Relaxed structures from a DFT study of interstitial Si at the C core of the 90° Shockley partial in SiC (F-43m)

They can include metastable forms and reference structures, such as a clean host or a free molecule. Learned potentials proposed many of the starting structures, and made any amorphous part.

The defect in the perfect supercell (C288Si289, charge +1, net moment 1 μB), relaxed in r2SCAN:
577
Lattice="16.0065 -15.0911 0 16.0065 15.0911 0 0 0 12.3218" pbc="T T T"
C 16.013 -13.2 0.004
Si 17.798 -12.568 0.005
C 12.449 -10.676 0.006
C 17.789 -10.686 0.002
Si 19.569 -10.057 0.002
Si 14.232 -10.049 0.006
C 8.894 -8.168 0.003
C 14.23 -8.169 0.002
C 19.566 -8.172 0.001
Si 10.672 -7.537 0.003
Si 16.009 -7.54 0.002
Si 21.343 -7.545 0.001
C 10.673 -5.654 0.002
C 16.008 -5.656 0.001
C 21.342 -5.658 0
Si 7.119 -5.027 0.002
Si 12.452 -5.026 0.002
Si 17.785 -5.028 0
Si 23.116 -5.033 0.002
C 28.473 -3.162 0.032
C 7.119 -3.141 0.002
C 12.452 -3.141 0.001
C 17.785 -3.142 0
C 23.113 -3.143 0.001
Si 3.574 -2.515 0.005
Si 8.898 -2.512 0.001
Si 14.23 -2.513 0
Si 19.56 -2.513 0
Si 24.875 -2.517 0.023
C 3.562 -0.628 0.001
C 8.897 -0.626 0.001
C 14.23 -0.627 0
C 19.562 -0.627 0
C 30.264 -0.632 0.036
Si 0.037 0.01 0.02
Si 5.345 0.003 0.001
Si 10.675 0.002 0
Si 16.007 0.001 0
Si 21.333 0.004 0.003
Si 26.656 0.022 0.039
C 5.34 1.889 0.001
C 10.675 1.889 0
C 16.009 1.887 -0.001
C 21.341 1.889 0.001
Si 7.12 2.517 0.001
Si 12.453 2.515 0
Si 17.786 2.515 0
Si 23.113 2.525 0.005
Si 28.453 2.545 0.027
C 7.117 4.403 0
C 12.453 4.403 -0.001
C 17.788 4.402 0
C 23.121 4.407 0.003
Si 8.896 5.029 0.001
Si 19.566 5.031 0.001
Si 24.895 5.043 0.007
C 8.895 6.917 0
C 19.568 6.918 0.001
Si 10.673 7.536 0.001
Si 16.016 7.536 0.003
Si 21.346 7.548 0.002
C 10.674 9.431 0
C 16.017 9.425 0.005
C 21.347 9.434 0.002
Si 12.456 10.029 0.016
Si 17.799 10.056 0.002
C 17.8 11.946 0.007
Si 14.248 12.568 0.013
Si 15.125 -12.566 1.547
C 15.12 -10.685 1.543
C 20.457 -10.687 1.541
Si 16.901 -10.054 1.543
Si 11.558 -10.047 1.547
C 11.561 -8.167 1.543
C 16.898 -8.171 1.542
C 22.234 -8.172 1.54
Si 8.004 -7.54 1.543
Si 13.34 -7.538 1.543
Si 18.677 -7.543 1.541
C 8.007 -5.655 1.542
C 13.34 -5.655 1.542
C 18.675 -5.657 1.54
C 24.011 -5.658 1.539
Si 9.785 -5.025 1.542
Si 15.119 -5.027 1.541
Si 20.451 -5.029 1.54
Si 25.786 -5.035 1.544
C 4.456 -3.143 1.543
C 9.785 -3.14 1.541
C 15.118 -3.142 1.54
C 20.451 -3.142 1.54
C 25.788 -3.144 1.542
Si 6.234 -2.512 1.542
Si 11.563 -2.512 1.541
Si 16.895 -2.513 1.54
Si 22.222 -2.513 1.543
C 0.905 -0.629 1.548
C 6.23 -0.626 1.541
C 11.563 -0.626 1.541
C 16.896 -0.627 1.54
C 22.232 -0.627 1.538
C 27.576 -0.63 1.536
Si 2.684 0.004 1.545
Si 8.01 0.003 1.541
Si 13.341 0.001 1.54
Si 18.672 0.002 1.54
Si 24.001 0.008 1.546
C 2.674 1.889 1.543
C 8.007 1.889 1.541
C 13.341 1.887 1.54
C 18.675 1.887 1.54
C 24.011 1.889 1.541
C 29.349 1.893 1.546
Si 4.455 2.519 1.542
Si 9.786 2.516 1.541
Si 15.119 2.514 1.539
Si 20.45 2.519 1.541
Si 25.782 2.527 1.549
C 9.785 4.403 1.54
C 15.12 4.402 1.539
C 20.455 4.403 1.541
C 25.79 4.406 1.542
Si 6.229 5.032 1.541
Si 11.563 5.027 1.54
Si 16.899 5.027 1.54
Si 22.23 5.036 1.543
C 11.564 6.916 1.54
C 16.902 6.914 1.541
C 22.234 6.92 1.542
Si 8.004 7.544 1.54
Si 13.344 7.535 1.542
Si 18.68 7.544 1.541
C 13.348 9.424 1.544
C 18.681 9.432 1.542
Si 15.127 10.053 1.543
Si 20.461 10.062 1.542
C 15.127 11.946 1.543
Si 16.911 12.576 1.544
Si 27.557 -2.519 1.564
Si 29.351 0.017 1.566
C 16.012 -13.203 3.083
Si 17.794 -12.571 3.083
C 12.45 -10.683 3.084
C 17.788 -10.687 3.082
Si 14.231 -10.053 3.083
Si 19.568 -10.057 3.081
C 8.894 -8.171 3.083
C 14.23 -8.17 3.082
C 19.566 -8.172 3.081
Si 10.671 -7.537 3.083
Si 16.009 -7.541 3.081
Si 21.343 -7.544 3.08
C 10.673 -5.654 3.082
C 16.008 -5.657 3.081
C 21.343 -5.657 3.08
Si 7.119 -5.026 3.082
Si 12.451 -5.026 3.082
Si 17.785 -5.028 3.08
Si 23.118 -5.031 3.08
C 7.12 -3.141 3.082
C 12.452 -3.141 3.081
C 17.784 -3.142 3.08
C 23.118 -3.142 3.079
C 28.464 -3.147 3.079
Si 3.57 -2.514 3.081
Si 8.898 -2.512 3.082
Si 14.229 -2.513 3.081
Si 19.559 -2.513 3.08
Si 24.891 -2.515 3.079
C 3.568 -0.628 3.082
C 8.896 -0.626 3.081
C 14.23 -0.627 3.08
C 19.565 -0.627 3.08
C 24.901 -0.627 3.08
C 30.244 -0.63 3.081
Si 0.015 0.005 3.081
Si 5.346 0.003 3.082
Si 10.675 0.002 3.081
Si 16.007 0.001 3.08
Si 21.339 0.004 3.08
Si 26.67 0.009 3.085
C 5.341 1.889 3.082
C 10.674 1.888 3.081
C 16.008 1.887 3.08
C 21.343 1.889 3.08
C 26.68 1.889 3.083
Si 7.12 2.517 3.081
Si 12.453 2.514 3.08
Si 17.785 2.515 3.08
Si 23.116 2.522 3.082
Si 28.457 2.528 3.083
C 7.118 4.404 3.081
C 12.453 4.401 3.08
C 17.788 4.401 3.08
C 23.122 4.405 3.082
Si 8.896 5.029 3.08
Si 14.233 5.025 3.08
Si 19.565 5.031 3.081
Si 24.898 5.036 3.083
C 8.896 6.918 3.08
C 14.235 6.912 3.079
C 19.568 6.917 3.081
Si 10.674 7.541 3.08
Si 16.014 7.539 3.079
Si 21.346 7.548 3.082
C 10.675 9.432 3.079
C 16.015 9.429 3.079
C 21.347 9.434 3.082
Si 12.454 10.05 3.078
Si 17.796 10.058 3.081
C 17.794 11.946 3.081
Si 14.238 12.573 3.082
Si 15.125 -12.565 4.619
C 15.12 -10.685 4.623
C 20.456 -10.687 4.621
Si 16.901 -10.055 4.622
Si 11.559 -10.047 4.62
C 11.561 -8.167 4.622
C 16.898 -8.172 4.622
C 22.233 -8.173 4.62
Si 8.004 -7.539 4.622
Si 13.34 -7.539 4.622
Si 18.676 -7.543 4.621
C 8.007 -5.655 4.622
C 13.34 -5.656 4.622
C 18.675 -5.657 4.62
C 24.01 -5.658 4.619
Si 9.785 -5.025 4.622
Si 15.119 -5.027 4.621
Si 20.451 -5.029 4.619
Si 25.784 -5.037 4.615
C 4.455 -3.143 4.621
C 9.786 -3.14 4.622
C 15.118 -3.142 4.621
C 20.45 -3.142 4.619
C 25.788 -3.144 4.618
Si 6.234 -2.512 4.622
Si 11.564 -2.512 4.622
Si 16.895 -2.513 4.62
Si 22.22 -2.514 4.616
Si 27.561 -2.517 4.596
C 0.903 -0.629 4.617
C 6.23 -0.627 4.623
C 11.563 -0.626 4.621
C 16.896 -0.627 4.62
C 22.233 -0.627 4.621
C 27.576 -0.632 4.628
Si 2.683 0.004 4.619
Si 8.01 0.002 4.622
Si 13.341 0.001 4.621
Si 18.671 0.002 4.619
Si 24.003 0.01 4.616
Si 29.348 0.01 4.599
C 2.674 1.888 4.622
C 8.007 1.889 4.622
C 13.341 1.887 4.621
C 18.675 1.887 4.62
C 24.009 1.89 4.622
C 29.348 1.891 4.622
Si 4.455 2.518 4.622
Si 9.786 2.515 4.621
Si 15.119 2.514 4.62
Si 20.45 2.519 4.62
Si 25.78 2.522 4.618
C 9.785 4.402 4.62
C 15.121 4.401 4.621
C 20.454 4.404 4.621
C 25.791 4.403 4.625
Si 6.229 5.032 4.621
Si 11.564 5.026 4.62
Si 16.899 5.027 4.62
Si 22.23 5.036 4.621
C 11.564 6.915 4.619
C 16.901 6.914 4.619
C 22.234 6.92 4.622
Si 8.004 7.544 4.619
Si 13.344 7.534 4.616
Si 18.68 7.544 4.62
C 13.347 9.423 4.614
C 18.682 9.431 4.62
Si 15.127 10.052 4.616
Si 20.461 10.062 4.621
C 15.128 11.942 4.616
Si 16.911 12.574 4.618
C 28.474 -3.163 6.125
Si 24.874 -2.517 6.141
C 30.261 -0.637 6.128
Si 0.034 0.008 6.149
Si 26.658 0.017 6.121
Si 28.452 2.543 6.146
Si 12.456 10.029 6.145
Si 14.248 12.564 6.139
C 16.012 -13.202 6.162
Si 17.797 -12.569 6.159
C 12.449 -10.677 6.161
C 17.788 -10.687 6.162
Si 19.569 -10.058 6.161
Si 14.232 -10.05 6.159
C 8.894 -8.168 6.162
C 14.23 -8.169 6.163
C 19.566 -8.172 6.161
Si 10.672 -7.538 6.162
Si 16.009 -7.54 6.162
Si 21.343 -7.545 6.16
C 10.673 -5.655 6.163
C 16.008 -5.657 6.161
C 21.341 -5.658 6.16
Si 7.119 -5.027 6.162
Si 12.452 -5.026 6.162
Si 17.785 -5.028 6.161
Si 23.115 -5.033 6.155
C 7.119 -3.141 6.162
C 12.452 -3.141 6.162
C 17.785 -3.142 6.16
C 23.111 -3.143 6.156
Si 3.573 -2.516 6.16
Si 8.898 -2.512 6.162
Si 14.23 -2.513 6.161
Si 19.56 -2.514 6.159
C 3.561 -0.628 6.163
C 8.897 -0.626 6.162
C 14.23 -0.627 6.161
C 19.561 -0.627 6.159
C 24.904 -0.628 6.17
Si 5.344 0.003 6.163
Si 10.675 0.002 6.161
Si 16.007 0.001 6.16
Si 21.332 0.004 6.156
C 5.339 1.888 6.162
C 10.674 1.888 6.161
C 16.009 1.887 6.16
C 21.341 1.889 6.16
C 26.681 1.885 6.173
Si 7.12 2.516 6.161
Si 12.453 2.514 6.161
Si 17.786 2.515 6.16
Si 23.113 2.524 6.157
C 7.117 4.403 6.161
C 12.453 4.402 6.16
C 17.788 4.401 6.16
C 23.121 4.406 6.161
Si 8.896 5.028 6.16
Si 14.232 5.026 6.16
Si 19.565 5.031 6.161
Si 24.895 5.042 6.16
C 8.895 6.917 6.16
C 14.233 6.917 6.16
C 19.567 6.917 6.161
Si 10.672 7.536 6.156
Si 16.016 7.535 6.158
Si 21.346 7.548 6.162
C 10.673 9.43 6.158
C 16.017 9.423 6.155
C 21.347 9.434 6.162
Si 17.799 10.055 6.158
C 17.799 11.944 6.156
Si 27.48 -2.634 7.558
Si 29.429 0.125 7.559
Si 15.14 -12.55 7.698
C 15.123 -10.678 7.703
C 20.455 -10.689 7.702
Si 16.904 -10.051 7.701
Si 11.558 -10.047 7.702
C 11.562 -8.168 7.703
C 16.899 -8.17 7.702
C 22.232 -8.175 7.701
Si 8.004 -7.539 7.702
Si 13.341 -7.538 7.702
Si 18.677 -7.542 7.701
C 8.007 -5.655 7.703
C 13.341 -5.655 7.702
C 18.675 -5.657 7.701
C 24.004 -5.663 7.699
Si 25.774 -5.056 7.693
Si 9.785 -5.025 7.703
Si 15.119 -5.027 7.702
Si 20.45 -5.029 7.7
C 25.748 -3.161 7.692
C 4.454 -3.143 7.702
C 9.785 -3.141 7.702
C 15.119 -3.142 7.701
C 20.451 -3.143 7.7
Si 6.234 -2.513 7.702
Si 11.564 -2.512 7.702
Si 16.895 -2.513 7.701
Si 22.221 -2.513 7.697
C 0.886 -0.633 7.702
C 6.229 -0.627 7.703
C 11.563 -0.626 7.702
C 16.896 -0.628 7.7
C 22.22 -0.627 7.697
C 27.6 -0.647 7.744
Si 2.683 0.004 7.704
Si 8.009 0.002 7.702
Si 13.341 0.001 7.701
Si 18.672 0.002 7.7
Si 23.975 0.013 7.685
C 2.67 1.887 7.703
C 8.007 1.889 7.702
C 13.342 1.888 7.701
C 18.675 1.887 7.7
C 24.006 1.892 7.7
C 29.351 1.934 7.698
Si 4.454 2.518 7.702
Si 9.786 2.516 7.701
Si 15.12 2.514 7.701
Si 20.449 2.519 7.7
Si 25.768 2.548 7.688
C 9.785 4.404 7.701
C 15.121 4.402 7.701
C 20.455 4.403 7.701
C 25.786 4.416 7.701
Si 6.228 5.03 7.701
Si 11.563 5.026 7.7
Si 16.9 5.027 7.701
Si 22.23 5.036 7.702
C 11.564 6.919 7.7
C 16.901 6.914 7.7
C 22.234 6.92 7.702
Si 8.001 7.539 7.698
Si 13.343 7.534 7.7
Si 18.68 7.544 7.701
C 13.345 9.439 7.698
C 18.68 9.432 7.701
Si 15.137 10.03 7.691
Si 20.461 10.061 7.702
C 15.15 11.927 7.671
Si 16.934 12.572 7.692
C 15.998 -13.209 9.246
Si 17.799 -12.573 9.245
C 12.449 -10.68 9.246
C 17.785 -10.69 9.243
Si 19.569 -10.059 9.242
Si 14.233 -10.049 9.245
C 8.894 -8.168 9.243
C 14.23 -8.169 9.243
C 19.564 -8.174 9.242
Si 10.672 -7.537 9.244
Si 16.01 -7.54 9.242
Si 21.343 -7.546 9.241
C 10.673 -5.655 9.243
C 16.008 -5.656 9.242
C 21.341 -5.658 9.24
Si 7.119 -5.027 9.243
Si 12.452 -5.026 9.243
Si 17.786 -5.028 9.241
Si 23.115 -5.034 9.241
C 7.119 -3.141 9.243
C 12.452 -3.141 9.242
C 17.785 -3.142 9.241
C 23.116 -3.142 9.24
C 28.464 -3.089 9.235
Si 3.574 -2.516 9.242
Si 8.898 -2.512 9.243
Si 14.23 -2.513 9.242
Si 19.56 -2.514 9.24
Si 24.879 -2.52 9.237
C 3.562 -0.628 9.243
C 8.896 -0.626 9.242
C 14.23 -0.627 9.241
C 19.562 -0.627 9.241
C 24.855 -0.629 9.239
C 30.184 -0.649 9.237
Si 0.052 0.014 9.239
Si 5.346 0.003 9.243
Si 10.675 0.002 9.242
Si 16.007 0.001 9.241
Si 21.333 0.005 9.24
C 5.34 1.888 9.242
C 10.675 1.889 9.242
C 16.009 1.887 9.241
C 21.341 1.889 9.241
C 26.667 1.933 9.243
Si 7.12 2.517 9.242
Si 12.453 2.514 9.241
Si 17.786 2.515 9.241
Si 23.112 2.525 9.242
Si 28.458 2.542 9.242
C 7.118 4.404 9.242
C 12.453 4.403 9.241
C 17.788 4.401 9.241
C 23.121 4.407 9.243
Si 8.897 5.029 9.241
Si 14.233 5.026 9.241
Si 19.566 5.031 9.242
Si 24.895 5.043 9.244
C 8.896 6.922 9.24
C 14.233 6.918 9.241
C 19.568 6.918 9.242
Si 10.676 7.536 9.241
Si 16.016 7.535 9.24
Si 21.346 7.548 9.243
C 10.676 9.446 9.241
C 16.015 9.428 9.241
C 21.347 9.434 9.243
Si 12.459 10.011 9.234
Si 17.8 10.054 9.243
C 17.796 11.946 9.242
Si 14.401 12.453 9.245
Si 28.45 -1.253 9.255
Si 26.514 0.119 9.262
Si 15.143 -12.545 10.792
C 15.123 -10.677 10.785
C 20.455 -10.688 10.783
Si 16.904 -10.051 10.785
Si 11.559 -10.044 10.787
C 11.562 -8.167 10.784
C 16.899 -8.17 10.783
C 22.232 -8.174 10.781
Si 8.004 -7.539 10.784
Si 13.34 -7.538 10.784
Si 18.677 -7.542 10.783
C 8.007 -5.655 10.783
C 13.341 -5.655 10.783
C 18.675 -5.657 10.782
C 24.004 -5.663 10.781
Si 25.772 -5.059 10.788
Si 9.785 -5.025 10.783
Si 15.119 -5.026 10.783
Si 20.451 -5.029 10.781
C 25.753 -3.16 10.787
C 4.454 -3.143 10.784
C 9.785 -3.141 10.783
C 15.119 -3.142 10.782
C 20.451 -3.143 10.781
Si 6.234 -2.513 10.783
Si 11.564 -2.512 10.783
Si 16.895 -2.513 10.781
Si 22.22 -2.514 10.783
C 0.885 -0.63 10.783
C 6.23 -0.627 10.783
C 11.563 -0.626 10.782
C 16.896 -0.627 10.781
C 22.222 -0.627 10.784
C 27.587 -0.637 10.753
Si 2.684 0.006 10.783
Si 8.01 0.003 10.783
Si 13.341 0.001 10.782
Si 18.672 0.002 10.781
Si 23.979 0.016 10.796
C 2.672 1.888 10.784
C 8.007 1.889 10.782
C 13.342 1.888 10.781
C 18.675 1.887 10.781
C 24.005 1.894 10.784
C 29.353 1.932 10.792
Si 4.455 2.518 10.783
Si 9.786 2.516 10.782
Si 15.12 2.514 10.781
Si 20.45 2.519 10.782
Si 25.766 2.546 10.799
C 9.785 4.404 10.781
C 15.121 4.402 10.781
C 20.455 4.404 10.782
C 25.787 4.415 10.787
Si 6.228 5.03 10.782
Si 11.564 5.027 10.781
Si 16.9 5.027 10.781
Si 22.23 5.036 10.784
C 11.564 6.919 10.781
C 16.901 6.915 10.782
C 22.234 6.92 10.783
Si 8.002 7.54 10.782
Si 13.342 7.535 10.78
Si 18.68 7.544 10.782
C 13.343 9.444 10.78
C 18.681 9.432 10.783
Si 15.137 10.033 10.791
Si 20.461 10.062 10.783
C 15.153 11.928 10.814
Si 16.934 12.573 10.793
Si 27.483 -2.612 10.928
Si 29.412 0.119 10.935
C 24.903 -0.628 12.314
C 26.682 1.89 12.318
Si 14.232 5.027 12.32
C 14.233 6.919 12.32
